non-crystalline In–Ga–Zn oxide with [In]:[Ga]:[Zn] = 1:1:2, H on metal at interstitial H (charge -1) by HSE06 on r2SCAN geometries (remark: such values missed their lab check, which had only other elements; a learned potential made the glass; some sites include a lasting rearrangement of the glass; most sites probably have a lower form) => size of the quadrupole coupling C_Q of ²H, mean over the 10 sites where it's bonded to 1 In and 1 Zn 0.064 MHz, mean abs(C_Q) of ²H over 7 sites coordinated by 2 Zn 0.046 MHz
non-crystalline In–Ga–Zn oxide with [In]:[Ga]:[Zn] = 2:1:3, H on metal at an O vacancy holding one H (charge -1; with two electrons trapped on metals) by LAK on r2SCAN geometries (remark: such values missed their lab check, which had only other elements; a learned potential made the glass; most sites may ionize in a larger cell; some sites aren't minima in HSE06; some sites include a lasting rearrangement of the glass; most sites are probably less stable than at charge +1) => mean abs(C_Q) of ²H over 5 sites coordinated by 2 Zn 0.052 MHz
non-crystalline In–Ga–Zn oxide with [In]:[Ga]:[Zn] = 1:4:1, H on metal at an O vacancy holding two H (charge 0) by r²SCAN (remark: such values missed their lab check, which had only other elements; a learned potential made the glass; some sites include a lasting rearrangement of the glass) => ²H nuclear quadrupole coupling constant C_Q (mean absolute value, 16 sites) 0.070 MHz, magnitude of the ²H NQCC C_Q, lowest of 16 sites 0.040 MHz, magnitude of the ²H NQCC C_Q, highest of 16 sites 0.097 MHz, variability (1 SD) in the magnitude of the ²H QCC (C_Q) across 16 sites 0.016 MHz, mean abs(C_Q) of ²H over 6 sites coordinated by 1 Ga 0.075 MHz, size of the quadrupole coupling C_Q of ²H, mean over the 3 sites where it's bonded to 1 Ga and 1 Zn 0.070 MHz
non-crystalline In-Ga oxide of metal composition In:Ga = 2:1, H on metal at an O vacancy holding two H (charge 0) by HSE06 on r2SCAN geometries (remark: such values missed their lab check, which had only other elements; a learned potential made the glass; some sites aren't minima in HSE06; some sites include a lasting rearrangement of the glass) => ²H nuclear quadrupole coupling constant C_Q (mean absolute value, 16 sites) 0.060 MHz, magnitude of the ²H NQCC C_Q, lowest of 16 sites 0.031 MHz, magnitude of the ²H NQCC C_Q, highest of 16 sites 0.090 MHz, variability (1 SD) in the magnitude of the ²H QCC (C_Q) across 16 sites 0.019 MHz, mean abs(C_Q) of ²H over 5 sites coordinated by 2 In 0.044 MHz, size of the quadrupole coupling C_Q of ²H, mean over the 8 sites where it's bonded to 1 In and 1 Ga 0.072 MHz
amorphous In-Ga-Zn oxide (In:Ga:Zn = 5:1:6), H on metal at interstitial H (charge -1) by HSE06 on r2SCAN geometries (remark: such values missed their lab check, which had only other elements; a learned potential made the glass; some sites include a lasting rearrangement of the glass; most sites probably have a lower form) => size of the quadrupole coupling C_Q of ²H, mean over the 3 sites where it's bonded to 1 In and 2 Zn 0.059 MHz, mean abs(C_Q) of ²H over 6 sites coordinated by 2 Zn 0.054 MHz
non-crystalline In-Ga oxide of metal composition In:Ga = 1:2, H on metal at an O vacancy holding two H (charge 0) by HSE06 on r2SCAN geometries (remark: such values missed their lab check, which had only other elements; a learned potential made the glass; some sites include a lasting rearrangement of the glass) => ²H nuclear quadrupole coupling constant C_Q (mean absolute value, 16 sites) 0.077 MHz, magnitude of the ²H NQCC C_Q, lowest of 16 sites 0.029 MHz, magnitude of the ²H NQCC C_Q, highest of 16 sites 0.099 MHz, variability (1 SD) in the magnitude of the ²H QCC (C_Q) across 16 sites 0.015 MHz, mean abs(C_Q) of ²H over 9 sites coordinated by 1 Ga 0.078 MHz, mean abs(C_Q) of ²H over 4 sites coordinated by 2 Ga 0.087 MHz
non-crystalline In2O3, H on metal at an O vacancy holding one H (charge -1; with two electrons trapped on metals) by HSE06 on r2SCAN geometries (remark: such values missed their lab check, which had only other elements; a learned potential made the glass; most sites may ionize in a larger cell; some sites aren't minima in HSE06; some sites include a lasting rearrangement of the glass; most sites are probably less stable than at charge +1) => ²H nuclear quadrupole coupling constant C_Q (mean absolute value, 9 sites) 0.047 MHz, magnitude of the ²H NQCC C_Q, lowest of 9 sites 0.036 MHz, magnitude of the ²H NQCC C_Q, highest of 9 sites 0.065 MHz, variability (1 SD) in the magnitude of the ²H QCC (C_Q) across 9 sites 0.010 MHz, mean abs(C_Q) of ²H over 4 sites coordinated by 1 In 0.051 MHz, mean abs(C_Q) of ²H over 4 sites coordinated by 2 In 0.046 MHz
non-crystalline In-Zn oxide of metal composition In:Zn = 2:1, H on metal at an O vacancy holding two H (charge 0) by r²SCAN (remark: such values missed their lab check, which had only other elements; a learned potential made the glass; some sites aren't minima in HSE06; some sites include a lasting rearrangement of the glass) => ²H nuclear quadrupole coupling constant C_Q (mean absolute value, 16 sites) 0.055 MHz, magnitude of the ²H NQCC C_Q, lowest of 16 sites 0.034 MHz, magnitude of the ²H NQCC C_Q, highest of 16 sites 0.076 MHz, variability (1 SD) in the magnitude of the ²H QCC (C_Q) across 16 sites 0.011 MHz, mean abs(C_Q) of ²H over 10 sites coordinated by 2 In 0.053 MHz, size of the quadrupole coupling C_Q of ²H, mean over the 3 sites where it's bonded to 1 In and 1 Zn 0.064 MHz
non-crystalline In-Zn oxide of metal composition In:Zn = 1:2, H on metal at interstitial H (charge -1) by LAK on r2SCAN geometries (remark: such values missed their lab check, which had only other elements; a learned potential made the glass; some sites may ionize in a larger cell; some sites aren't minima in HSE06; some sites include a lasting rearrangement of the glass; most sites probably have a lower form) => ²H nuclear quadrupole coupling constant C_Q (mean absolute value, 28 sites) 0.055 MHz, magnitude of the ²H NQCC C_Q, lowest of 28 sites 0.030 MHz, magnitude of the ²H NQCC C_Q, highest of 28 sites 0.102 MHz, variability (1 SD) in the magnitude of the ²H QCC (C_Q) across 28 sites 0.018 MHz, size of the quadrupole coupling C_Q of ²H, mean over the 3 sites where it's bonded to 2 In and 1 Zn 0.036 MHz, size of the quadrupole coupling C_Q of ²H, mean over the 10 sites where it's bonded to 1 In and 1 Zn 0.065 MHz
a-InGaZnO4 model prepared by cooling at 3 K/ps, H on metal at an O vacancy holding one H (charge -1; with two electrons trapped on metals) by r²SCAN (remark: such values missed their lab check, which had only other elements; a learned potential made the glass; some sites may ionize in a larger cell; some sites include a lasting rearrangement of the glass; most sites are probably less stable than at charge +1) => size of the quadrupole coupling C_Q of ²H, mean over the 7 sites where it's bonded to 1 In and 1 Zn 0.051 MHz, size of the quadrupole coupling C_Q of ²H, mean over the 3 sites where it's bonded to 1 In and 2 Zn 0.048 MHz, mean abs(C_Q) of ²H over 3 sites coordinated by 2 Zn 0.058 MHz
non-crystalline In–Ga–Zn oxide with [In]:[Ga]:[Zn] = 3:1:1, H on metal at an O vacancy holding one H (charge +1) by LAK on r2SCAN geometries (remark: such values missed their lab check, which had only other elements; a learned potential made the glass; some sites include a lasting rearrangement of the glass) => size of the quadrupole coupling C_Q of ²H, mean over the 4 sites where it's bonded to 1 In and 1 Zn 0.048 MHz
non-crystalline In–Ga–Zn oxide with [In]:[Ga]:[Zn] = 1:2:1, H on metal at an O vacancy holding one H (charge -1; with two electrons trapped on metals) by HSE06 on r2SCAN geometries (remark: such values missed their lab check, which had only other elements; a learned potential made the glass; some sites may ionize in a larger cell; some sites aren't minima in HSE06; some sites include a lasting rearrangement of the glass; most sites are probably less stable than at charge +1) => size of the quadrupole coupling C_Q of ²H, mean over the 5 sites where it's bonded to 1 Ga and 1 Zn 0.078 MHz, size of the quadrupole coupling C_Q of ²H, mean over the 6 sites where it's bonded to 1 In and 1 Zn 0.062 MHz